Compound, System, Theory, e²qQ/h for ¹¹B [MHz], Voronoi atomic spin population ρ [electrons]
zincblende boron nitride, "Mn atom occupying a B lattice site, charge +1, spin 1/2, about D2d symmetry, nucleus: B with 4 N at 1.56 to 1.57 Å, 3.62 Å from the atom with the most spin, mean of 2 alike", r2SCAN on HSE06 geometries, -0.12, 0.000